{"formula": "Al1 As3 Mn3", "sg": "I-4m2, No. 119", "xc": "r2SCAN+rVV10", "remark": "the magnetic order is undecided", "maximum atomic magnetic moment μ_max [μB]": 4.16, "saturation magnetization [T]": 0.11, "modulus of the electron spin polarization P(EF) [%]": 41, "magnetic energy difference ΔE = E_other − EFM (lowest-energy other order) [meV per magnetic atom]": -107}
{"formula": "As4 Fe3 Ti1", "sg": "Pm, No. 6", "xc": "DFT (r2SCAN)", "maximum atomic magnetic moment μ_max [μB]": 2.79, "saturation magnetization [T]": 0.00, "modulus of the electron spin polarization P(EF) [%]": 0.00, "magnetic energy difference ΔE = E_other − EFM (lowest-energy other order) [meV per magnetic atom]": -47}
{"formula": "O7 Os1 Sb2", "sg": "P21/c, No. 14", "xc": "r2SCAN+rVV10", "maximum atomic magnetic moment μ_max [μB]": 0.82, "saturation magnetization [T]": 0.00, "modulus of the electron spin polarization P(EF) [%]": 0.00, "magnetic energy difference ΔE = E_other − EFM (lowest-energy other order) [meV per magnetic atom]": -190}
{"formula": "Cu2 Eu3 Se4", "sg": "P-1, No. 2", "xc": "DFT (r2SCAN)", "remark": "the magnetic order is undecided", "maximum atomic magnetic moment μ_max [μB]": 6.77, "saturation magnetization [T]": 1.04, "modulus of the electron spin polarization P(EF) [%]": 97, "magnetic energy difference ΔE = E_other − EFM (lowest-energy other order) [meV per magnetic atom]": 1}